Calculated properties

formula  case  method  result
gaseous CuCp(PEt3)  -  PBE0-D3(BJ)  Cu-C bond distance, center to ligand 2.196 Å; Cu-P bond distance, center to ligand 2.114 Å; intrinsic atomic orbital charge on the central Cu 0.68 e; QTAIM charge on the central Cu 0.34 e
the gas-phase ligand exchange CuCl + Zn(C2H5)2 → Cu(C2H5) + Zn(C2H5)Cl  -  ωB97X-D3(BJ)  length of the newly formed Cu–C bond in the first product 1.92 Å; MBO(Cu–C) for the new bond in the first product 1.09; partial atomic charge (Hirshfeld) on Cu in product 1 0.26 e; r(Zn–Cl) for the bond formed in the second product 2.11 Å; Mayer bond order of the new Zn-Cl bond in the second product 1.02; Hirshfeld charge on Zn in the second product 0.50 e
gas-phase silylation Cu(P(CH3)3)Cp + SiH4 → Cu(P(CH3)3)(SiH3) + CpH  -  ωB97X-D3(BJ)  length of the reacting Cu–C bond in the first reactant 2.22 Å; Cu-C Mayer BO (reacting bond, reactant 1) 1.34; Cu Hirshfeld charge (first reactant) 0.28 e; reacting H-Si bond distance in reactant 2 1.48 Å; Mayer bond order of the reacting H-Si bond in the second reactant 0.96
gas-phase ligand exchange Cu(Me-amd) + Zn(C2H5)2 → Cu(C2H5) + Zn(Me-amd)(C2H5)  Me-amd: N,N'-dimethylacetamidinate  ωB97X-D3(BJ)  length of the newly formed Cu–C bond in the first product 1.92 Å; MBO(Cu–C) for the new bond in the first product 1.09; partial atomic charge (Hirshfeld) on Cu in product 1 0.26 e
gaseous Cu(CO)2⁻  triplet, anion of: dicarbonylcopper  ωB97X-D3(BJ)  r(Cu-C) (center to ligand) 1.798 Å; θ(C–Cu–C) 180 °